1. bare TiN(100), reaction [C4H7O]* + Mo(PhEt)2 → [C4H7O]Mo(PhEt)* + PhEt (Mo(PhEt)2 = bis(ethylbenzene)molybdenum) at a full inhibitor layer of butanal (bound by butanal → C4H7O* + ½ H2; 5.6 per nm²), 1.78 nm² cell: r²SCAN+rVV10 (remark: not checked against measurements; the separated products may be too high) reaction energy from the separated reactants to the separated products 1.69 eV
2. bond scission H$_{2}$O(a) → OH(a) + H(a) on Ru(0001) with an ethylbenzene adlayer of 1.3 molecules/nm², 1.59 nm² cell, PhEt: ethylbenzene: optB88-vdW//rev-vdW-DF2 (remark: the same calculation in rev-vdW-DF2 missed its lab check on clean surfaces' barriers; the clean surface's cell may differ in width) E$_{TS}$(covered) − E$_{TS}$(clean), both relative to the gas phase -0.16 eV